DFT results

monoclinic ZrO2 [P21/c], vacancy of O next to interstitial H, charge +1, at a 3-fold site of O, C1 symmetry; HSE06 at r²SCAN's lattice (remark: the H fills the vacancy); mean distance from H to 3 Zr neighbours (for the defect's H): 2.175 Å
amorphous SiO2 with 4.1 OH per nm², band of the O-H stretch of hydrogen-bonded OH bonded to Si (the lower in wavenumber of 2 such; one mode per cell) at the reacting site after the step O-H* + SiH3(NiPr2) → O-SiH3* + HNiPr2, 1.5 nm² cell; rev-vdW-DF2 (remark: not checked against measurements; one small patch, and a learned potential made the glass; the product may have lower forms); infrared intensity (per cell, field normal to the surface): 0.0 km/mol
PF3-covered Ni/Si-terminated NiSi(010) (b < a < c setting), A = 1.16 nm²; rev-vdW-DF2 (remark: not checked against measurements); mean adsorption energy per adsorbate (negative if bound) (0.9 per nm²): -1.04 eV; mean adsorption energy per adsorbate (negative if bound) (1.7 per nm²): -1.06 eV; mean adsorption energy per adsorbate (negative if bound) (2.6 per nm²): -1.07 eV; mean adsorption energy per adsorbate (negative if bound) (3.5 per nm²): -1.04 eV; mean adsorption energy per adsorbate (negative if bound) (6.1 per nm²): -0.76 eV
CH2CN* → CH2* + CN* step on the Si-terminated IrSi(011) surface, indexed with b < a < c; rev-vdW-DF2 (remark: not checked against measurements); reaction energy (each species adsorbed separately): 0.51 eV
gaseous RuCl2(CO), name: carbonyldichlororuthenium; ωB97M-V//ωB97X-D3(BJ); Ru 4d share of the orbital emptied by vertical ionization: 47 %; Cl 3p share of the orbital emptied by vertical ionization: 45 %; O 2p share of the orbital emptied by vertical ionization: 5 %; root-mean-square radius of the orbital emptied by vertical ionization: 2.0 Å
SiFI3 on the Si-terminated (10-12) surface of TaSi2; optB88-vdW//rev-vdW-DF2 (remark: the same calculation in rev-vdW-DF2 missed its lab check); adsorption energy (negative if bound): -0.78 eV; formation energy (against HF(g), SiH4(g), HI(g) and H2(g)): -4.05 eV
amorphous Si3N4 with 4.3 NH2 and 4.3 NH per nm², MoO2Br2 adsorbed on a full inhibitor layer of acetic acid (bound by AcOH + NH2* → C2H3O2* + NH3; 4.3 per nm²), less one molecule per cell,, 1.16 nm² cell; transition-state theory on rev-vdW-DF2//r²SCAN+rVV10 (remark: not checked against measurements; one patch of a glass that a learned potential made; the slab has a lower form; with estimated vibrations); Arrhenius activation energy of molecular desorption (400 °C): 1.07 eV; log10 of the rate constant of molecular desorption in s⁻¹ (250 °C): 7.5; log10 of the rate constant of molecular desorption in s⁻¹ (400 °C): 9.9; log10 of the rate constant of molecular desorption in s⁻¹ (550 °C): 11.3
(benzene)(1,3-cyclohexadiene)ruthenium adsorbed on bare Ru(0001), coverage 0.99 per nm², intact; r²SCAN+rVV10 (remark: partly dissociated, with a bond stretched by over 18%; at best metastable, as a reacted form is lower in r2SCAN+rVV10); shortest bond from adsorbate Ru to surface Ru: 2.64 Å; shortest bond from adsorbate C to surface Ru: 2.15 Å; shortest bond from adsorbate H to surface Ru: 1.81 Å; largest change in Ru-C bond length on adsorption: 0.948 Å; largest change in C-H bond length on adsorption: 0.127 Å; largest change in C-C bond length on adsorption: 0.078 Å
the gas-phase reaction ScCl3(NH2Me) → ScCl3 + MeNH2; a collision-limit estimate on ωB97M-V//PBE0-D3(BJ) (remark: not checked against measurements); log10 of an upper bound on the high-pressure rate constant in s⁻¹ (200 °C): -0.5; log10 of an upper bound on the high-pressure rate constant in s⁻¹ (300 °C): 2.7; log10 of an upper bound on the high-pressure rate constant in s⁻¹ (400 °C): 4.9
Li atom occupying an Ti site in amorphous Ti42C17N41, averaged over sites; RPBE on r²SCAN geometries (remark: not checked against measurements; a learned potential made the glass; only 2 sites gave a value; sites were chosen for an easy hop of the host's atom); binding energy to a neighbouring Ti vacancy (positive if they attract): -0.05 eV; barrier to hop into a neighbouring Ti vacancy: 0.37 eV; activation energy of the vacancy hop relative to Ti's own (barrier difference less binding): -0.98 eV
Nb (columbium) [No. 229], free-standing 0.57 nm diameter [111] nanowire, 4 atoms in one repeat length; PBEsol on rescaled r²SCAN geometries (remark: this method missed its lab check on elements' work functions); work function: 3.85 eV
aqueous cleavage of the Si-Si bond of SiF-Si at a corner of a ten-atom cage cut from silicon and capped with H, as on a (111) face (a cluster model of silicon) by F⁻, 1 M etchant, 3 more waters treated explicitly, associative channel; ωB97M-V/SMD//B3LYP-D4 (remark: this method missed its lab check; in ωB97M-V/SMD it lies below a neighboring minimum, so is no barrier from that side); Gibbs energy of the first transition state relative to the separated reactants (Si-F forms, 25 °C): 30.1 kJ/mol
gaseous CHCCHCCHCHO, 10 Pa in 100 Pa N2; unimolecular rate theory on PBE0-D3(BJ) (remark: the same calculation in ωB97M-V missed its lab check on main-group rates; faster routes may be missing); log10 of an upper bound on the total one-step unimolecular decomposition rate in s⁻¹ (100 °C): -22.5; log10 of an upper bound on the total one-step unimolecular decomposition rate in s⁻¹ (200 °C): -13.7; log10 of an upper bound on the total one-step unimolecular decomposition rate in s⁻¹ (300 °C): -8.0; log10 of an upper bound on the total one-step unimolecular decomposition rate in s⁻¹ (400 °C): -4.0; temperature at which an upper bound on the total one-step unimolecular decomposition rate reaches 0.01 s⁻¹: 465 °C
Li + Cs system (two neutral atoms in free space), lowest-energy state found, with respect to the isolated atoms; scalar-relativistic MP2 (remark: not checked against measurements); interaction energy (1.4 Å apart): 13.37 eV; interaction energy (1.5 Å apart): 9.720 eV; interaction energy (1.6 Å apart): 7.115 eV; interaction energy (1.8 Å apart): 3.946 eV; interaction energy (2.6 Å apart): 0.342 eV; interaction energy (2.8 Å apart): 0.015 eV
Ge(001)-(2×1) with all other surface sites capped by H, reaction Cl* + H* → HCl(g) (recombinative desorption) at the two atoms of one dimer (Ge-Cl and Ge-H), surface supercell of 2.56 nm²; RPBE//r²SCAN+rVV10 (remark: not checked against measurements); reaction energy (to the separated products): 1.44 eV
aqueous cleavage of the Ga-O bond of [Ga(OH)3-OSi(OH)3]⁻ (a cluster model of a silicate of Ga) by HF with H3O⁺, 1 M pre-complexed etchant, +3 explicit H2O, new metal-ligand bond forms first; PBE0-D3(BJ)/SMD//B3LYP-D4 (remark: this method missed its lab check; includes the metal's uptake of water; the metal may hold too few waters; forms with a further bridge, which can be much lower, were left out); Gibbs energy of the product complex relative to the separated reactants (25 °C): -52.0 kJ/mol